Computed values

With LAK on r2SCAN geometries, we obtain for an O atom (bonded to 1 In and 2 Ga; 2.91 Å from the defect) at an O vacancy (charge 0; the missing O was bonded to 3 Ga; nearest metals Ga at 1.6 Å, Ga at 1.7 Å, Ga at 2.3 Å, Ga at 2.9 Å and Ga at 3.1 Å) in amorphous indium-gallium oxide (1:2 In:Ga) (remark: such values missed their lab check; a learned potential made the glass) a quadrupole coupling C_Q of ¹⁷O of 5.51 MHz.
With transition-state theory with Eckart tunneling on CCSD(T)//ωB97X-D3(BJ), we obtain for the ligand-exchange pathway from WH(O)₂Cl + AlH₃ to WH₂(O)₂ + AlH₂Cl in the gas phase (remark: not checked against measurements; in ωB97M-V at 300 °C it's limited by collisions, so only an upper bound; overstated, as the saddle lies below the reactants; the pair may be trapped as a complex; its basis overbinds saddles with such heavy atoms, so the barrier is probably too low) a log10 of the rate constant in cm³ molecule⁻¹ s⁻¹ (100 °C, high-pressure limit) of -9.4, a log10 of the rate constant in cm³ molecule⁻¹ s⁻¹ (200 °C, high-pressure limit) of -9.3, a log10 of the rate constant in cm³ molecule⁻¹ s⁻¹ (300 °C, high-pressure limit) of -9.3 and a log10 of the rate constant in cm³ molecule⁻¹ s⁻¹ (400 °C, high-pressure limit) of -9.3.